The Ir_Si defect in 4H-silicon carbide (4H polytype, charge -2, spin 3/2, on the hexagonal site of Si, about C3v symmetry, nucleus: Si with 4 C at 1.83 to 1.90 Å, 3.07 Å from the atom with the most spin, mean of 6 alike) was studied in r2SCAN on HSE06 geometries, where its spin density integrated over the atom's Voronoi cell equals 0.046 electrons. One impact of a neutral 25 eV Ar atom on (0001) surface of α-quartz SiO2 bearing 9.7 geminal silanols per nm² (incident along the normal, aimed at a point 0.1 Å from the highest Si atom, on a line that passes 1.36 Å from O at the top and 1.42 Å from O 0.2 Å below the top, slab at 0 K, depths below the host's highest atom, negative above it) was studied in r2SCAN molecular dynamics (remark: the total energy wasn't well conserved; one trajectory, not a mean), where its kinetic energy of the impinging particle at a simulation time of 60.6 fs equals 1.21 eV, its kinetic energy of the impinging particle at a simulation time of 84.6 fs equals 1.33 eV, its kinetic energy of the impinging particle at a simulation time of 108.6 fs equals 1.34 eV, its kinetic energy of the impinging particle at a simulation time of 132.6 fs equals 1.34 eV and its kinetic energy of the impinging particle at a simulation time of 156.2 fs equals 1.34 eV. The Pb_Ti defect in cubic strontium titanate (in the growth that favours it most, with chemical potentials relative to the elements of -1.39 eV for Pb and -8.87 eV for Ti) was studied in r2SCAN with HSE06 band edges (remark: not converged with the cell's size; not checked against measurements), where its ΔEf(q = -1) with the Fermi energy at the VBM equals 4.54 eV. the SiH(CH3)3 + PH3 → CH3Si(CH3)2PH2 + H2 protolysis transition state in the gas phase (singlet path) was studied in ωB97X-D3(BJ), where its unsigned imaginary frequency νi equals 1581 cm^-1, its length of the additional H-P bond between the two reactants equals 2.13 Å, its H-P Mayer bond order (extra bond between the reactants) equals 0.18 and its net Hirshfeld charge on the first reactant moiety equals -0.10 e. the Si–N bond-breaking reaction between OH⁻ and a cluster mimicking silicon nitride (Si(NH2)3-NH2) under aqueous conditions (1 further explicit water, etchant at 1 mol/L, associative path) was studied in ωB97M-V/SMD//B3LYP-D4 (remark: this method missed its lab check; a structure keeps a stray imaginary mode; with so few waters the separated reactants lie too high, so the etchant seems too reactive), where its ΔG of the reactant complex vs. separated reactants (25 °C) equals 22.4 kJ mol⁻¹. The (S_O + C_O) complex in beta-gallium oxide (in its lowest form at each charge) was studied in hybrid DFT (HSE06) (remark: not checked against measurements), where its ΔE^f (q = 0, hydrostatic, ΔV/V0 = -1.5%) equals 268 meV, its ΔE^f (q = 0, hydrostatic, ΔV/V0 = +1.5%) equals -264 meV, its ΔE_form (-2% biaxial strain, (001) plane, q = 0) equals 772 meV, its ΔE_form (+2% biaxial strain, (001) plane, q = 0) equals -768 meV, its strain-induced shift in formation energy for charge state q = 0, uniaxial stress along [100], ε = -1% equals 104 meV and its strain-induced shift in formation energy for charge state q = 0, uniaxial stress along [100], ε = +1% equals -98 meV. Within transition-state theory on rev-vdW-DF2//r2SCAN+rVV10, the reaction O-H* + GaMe3 → O-GaMe2* + CH4 (first ligand exchange) on OH-terminated anatase TiO2(001) with 4.7 terminal OH groups per nm² (1.28 nm² cell) (remark: r2SCAN+rVV10 missed its lab check on barriers) is found to have a log10 of the rate coefficient in s⁻¹ for crossing the barrier out of the adsorbed state at 300 °C of 9.4 and a log10 of the rate coefficient in s⁻¹ for crossing the barrier out of the adsorbed state at 400 °C of 9.8. Within B2GP-PLYP-D3(BJ)//ωB97X-D3(BJ), the gas-phase dissociative ionization e⁻ + TeCl(OtBu) → TeCl⁺ + OtBu + 2 e⁻ (remark: not checked against measurements) is found to have a thermodynamic threshold energy at 0 K of 11.19 eV. A Zn atom (bonded to 4 O; 3.42 Å from the defect) at interstitial H (charge -1; as H on metal; nearest metals In at 1.9 Å, In at 2.2 Å, Ga at 2.8 Å, Zn at 2.9 Å and In at 2.9 Å) in amorphous InGaZnO_x (In/Ga/Zn molar ratio 3/1/1) was studied in HSE06 on r2SCAN geometries (remark: such values missed their lab check; a learned potential made the glass; usually not the lowest form at this charge), where its ⁶⁷Zn quadrupole coupling C_Q (eQV_zz/h) equals -18.4 MHz. W diffusion via vacancies in gold (Fm-3m, #225) (on Au's site, paired with a vacancy of Au) was studied in DFT (r2SCAN) (remark: not checked against measurements), where its migration barrier in all three dimensions equals 1.48 eV, its maximum saddle-point energy of the dopant-moving jumps, with the lowest dopant–vacancy pair as zero equals 1.48 eV and its solute–vacancy binding enthalpy at 0 K (positive when the pair is bound) equals 0.08 eV. Within r2SCAN+rVV10//rev-vdW-DF2, C2H6(ads) → C2H5(ads) + H(ads) on C54-TiSi2(131) (Si/Ti termination, a < b < c) (remark: not checked against measurements) is found to have a reaction energy at infinite separation of the adsorbed species of 0.26 eV. Within r2SCAN+rVV10, a shorted capacitor of wurtzite AlN (0001) between Pt(111) electrodes (8 cation planes thick, fcc Pt strained to fit the film, single domain, with 1/3 O added for each outermost cation at its top interface, polarized toward the top interface, at the interface that the polarization points toward) (remark: not checked against measurements; an electrode reconstructed; an interface reacted) is found to have a largest outward offset of the film's O from its terminal cation layer of -0.82 Å.